Calculated properties

formula; symmetry; theory; result
MoIn2O6; P42/mnm; r²SCAN shifted to the HSE06 gap; "long-wavelength refractive index 2.34; high-frequency dielectric constant 5.47; refractive index at a wavelength of 589 nm 2.48; optical anisotropy Δn in the long-wavelength limit 0.109; Δn at 589 nm 0.104; direct absorption edge (α = 1 μm⁻¹) 3.01 eV"
Y6Sr7SeF30; R-3; r²SCAN shifted to the HSE06 gap; "long-wavelength refractive index 1.62; high-frequency dielectric constant 2.62; refractive index at a wavelength of 589 nm 1.64; optical anisotropy Δn in the long-wavelength limit 0.005; Δn at 589 nm 0.005; constringence 58"